Simulation summary

When an O atom (bonded to 1 In, 1 Ga and 1 Zn; 3.62 Å from the defect) at an O vacancy holding one H (charge +1; as H on metal; the missing O was bonded to 1 In and 2 Zn; nearest metals Zn at 1.8 Å, In at 2.2 Å, Zn at 2.9 Å, Ga at 3.1 Å and Ga at 3.2 Å) in low-density amorphous structure of InGaZnO$_4$ at 5.24 grams per cubic centimetre is calculated with LAK on r2SCAN geometries (remark: such values missed their lab check; a learned potential made the glass), the quadrupole coupling C_Q of ¹⁷O is 3.90 MHz.